[transition-state theory on r²SCAN+rVV10] amorphous SiO2 with 4.1 OH per 100 Å² of surface, reaction [CO2]H* + RuO4 → [CO2]ORuO2(OH)* at a full inhibitor layer of HCOOH (bound by HCOOH + OH* → CHO2* + H2O; 4.1 per nm²), in-plane cell area 1.45 nm², pressure of the gas 10 Pa (remark: not checked against measurements; an unconfirmed saddle; one patch of a glass that a learned potential made; the slab has a lower form; with estimated vibrations): log10(net TOF / s⁻¹) at 150 °C, without competing reactions = -1.0, log10(net TOF / s⁻¹) at 250 °C, without competing reactions = -0.9, log10(net TOF / s⁻¹) at 350 °C, without competing reactions = -0.8
[transition-state theory on rev-vdW-DF2//r²SCAN+rVV10] amorphous Si3N4 surface with 4.3 NH2 nm⁻² and 4.3 NH nm⁻², reaction N-H* + RuCp2 → N-Ru(C5H5)* + CpH (RuCp2 = bis(cyclopentadienyl)ruthenium) at a full inhibitor layer of butanal (bound by butanal → C4H8O*; 0.9 per nm²), in-plane cell area 1.16 nm², pressure of the gas 10 Pa (remark: not checked against measurements; its edge-sharing tetrahedra may be unusually reactive; one patch of a glass that a learned potential made; the slab has a lower form; with estimated vibrations): log10(net TOF / s⁻¹) at 150 °C, without competing reactions = -19.9, log10(net TOF / s⁻¹) at 250 °C, without competing reactions = -15.9, log10(net TOF / s⁻¹) at 350 °C, without competing reactions = -13.4
[transition-state theory on rev-vdW-DF2//r²SCAN+rVV10] bare W(110), reaction [S]* + Si2Cl6 → Cl* + [S]Si(SiCl3)Cl2* at a full inhibitor layer of butanethiol (bound by BuSH → C4H9* + S* + ½ H2; 2.7 per nm²), 1.48 nm² cell, gas at 10 Pa (remark: not checked against measurements; an unconfirmed saddle; the product can fall back, so it assumes a further step that takes 1 s; the separated products may be too high; with estimated vibrations): log10(net TOF / s⁻¹) at 250 °C, without competing reactions = -14.5, log10(net TOF / s⁻¹) at 400 °C, without competing reactions = -14.5, log10(net TOF / s⁻¹) at 550 °C, without competing reactions = -14.4
[transition-state theory on optB88-vdW//r²SCAN+rVV10] clean Ru(0001), reaction ethanedithiol → C2H5S2* + H* (by C-H scission; ethanedithiol = 1,2-ethanedithiol), in-plane cell area 1.01 nm², pressure of the gas 10 Pa (remark: r2SCAN+rVV10 missed its lab check on sticking probabilities; with estimated vibrations): log10(net TOF / s⁻¹) at 150 °C, without competing reactions = 4.4, log10(net TOF / s⁻¹) at 250 °C, without competing reactions = 4.4, log10(net TOF / s⁻¹) at 350 °C, without competing reactions = 4.3, log10(net TOF / s⁻¹) at 450 °C, without competing reactions = 4.3